First-principles data

[LAK on r²SCAN geometries] amorphous Ga-Zn-O with Ga:Zn = 1:5, Zn atom (bonded to 3 O; 3.52 Å from the defect) at an O vacancy holding two H (charge +2; as one H on metal and a hydroxyl; the missing O was bonded to 4 Zn; nearest metals Zn at 1.9 Å, Zn at 1.9 Å, Zn at 2.3 Å, Zn at 2.9 Å and Zn at 3.1 Å) (remark: such values missed their lab check; a learned potential made the glass): ⁶⁷Zn NQCC (C_Q) = 53.1 MHz